Calculations on gaseous SiFBr2 (name: dibromofluorosilyl radical) with binary-encounter-Bethe (BEB) theory on G0W0 levels//ωB97X-D3(BJ) (remark: not checked against measurements) yield an incident electron energy at maximum ionization cross section of 68 eV.
With binary-encounter-Bethe (BEB) theory on G0W0 levels//ωB97X-D3(BJ), we obtain for gaseous AlMe2(PH3) (name: dimethyl(phosphine)aluminium) (remark: not checked against measurements) an incident electron energy at maximum ionization cross section of 60 eV.
With binary-encounter-Bethe (BEB) theory on G0W0 levels//ωB97X-D3(BJ), we obtain for gaseous Hdmae (name: 2-dimethylaminoethanol) (remark: not checked against measurements) an incident electron energy at maximum ionization cross section of 78 eV.
Calculations on gaseous IBr (name: iodine monobromide) with binary-encounter-Bethe (BEB) theory on G0W0 levels//ωB97X-D3(BJ) (remark: not checked against measurements) yield an incident electron energy at maximum ionization cross section of 56 eV.
Calculations on gaseous GaHF (name: fluorohydridogallium) with binary-encounter-Bethe (BEB) theory on G0W0 levels//ωB97X-D3(BJ) (remark: not checked against measurements) yield an incident electron energy at maximum ionization cross section of 93 eV.
With binary-encounter-Bethe (BEB) theory on G0W0 levels//ωB97X-D3(BJ), we obtain for gaseous GeH2Et (name: ethyldihydridogermanium) (remark: not checked against measurements) an incident electron energy at maximum ionization cross section of 64 eV.
Calculations on gaseous SnMe3(O2CH) (name: (formato)trimethyltin) with binary-encounter-Bethe (BEB) theory on G0W0 levels//ωB97X-D3(BJ) (remark: not checked against measurements) yield an incident electron energy at maximum ionization cross section of 76 eV.
Calculations on gaseous GeEt2Cl2 (name: dichlorodiethylgermane) with binary-encounter-Bethe (BEB) theory on G0W0 levels//ωB97X-D3(BJ) (remark: not checked against measurements) yield an incident electron energy at maximum ionization cross section of 69 eV.
With binary-encounter-Bethe (BEB) theory on G0W0 levels//ωB97X-D3(BJ), we obtain for gaseous SiEt (name: ethylsilicon) (remark: not checked against measurements) an incident electron energy at maximum ionization cross section of 60 eV.
Calculations on gaseous BMe(AsH3) (name: (arsine)(methyl)boron) with binary-encounter-Bethe (BEB) theory on G0W0 levels//ωB97X-D3(BJ) (remark: not checked against measurements; a ground state's spin is unsure) yield an incident electron energy at maximum ionization cross section of 60 eV.
Calculations on gaseous Ge(OMe)3 (name: trimethoxogermanium) with binary-encounter-Bethe (BEB) theory on G0W0 levels//ωB97X-D3(BJ) (remark: not checked against measurements) yield an incident electron energy at maximum ionization cross section of 80 eV.
With binary-encounter-Bethe (BEB) theory on G0W0 levels//ωB97X-D3(BJ), we obtain for gaseous GaH3(C2H4) (name: (ethylene)trihydridogallium) (remark: not checked against measurements) an incident electron energy at maximum ionization cross section of 72 eV.
Calculations on gaseous SiH2(iBu) (name: dihydrido(isobutyl)silicon) with binary-encounter-Bethe (BEB) theory on G0W0 levels//ωB97X-D3(BJ) (remark: not checked against measurements) yield an incident electron energy at maximum ionization cross section of 68 eV.
With binary-encounter-Bethe (BEB) theory on G0W0 levels//ωB97X-D3(BJ), we obtain for gaseous Al(EtCp)Me2 (name: (ethylcyclopentadienyl)dimethylaluminium) (remark: not checked against measurements) an incident electron energy at maximum ionization cross section of 69 eV.
Calculations on gaseous InMe2(OiPr) (name: isopropoxodimethylindium) with binary-encounter-Bethe (BEB) theory on G0W0 levels//ωB97X-D3(BJ) (remark: not checked against measurements) yield an incident electron energy at maximum ionization cross section of 76 eV.
With binary-encounter-Bethe (BEB) theory on G0W0 levels//ωB97X-D3(BJ), we obtain for gaseous BCl(OMe) (name: chloro(methoxo)boron) (remark: not checked against measurements) an incident electron energy at maximum ionization cross section of 76 eV.